Computed values

r2SCAN+SOC gives hexagonal YCuSn (space group #186) a cell volume per atom of 21.5 Å³/atom.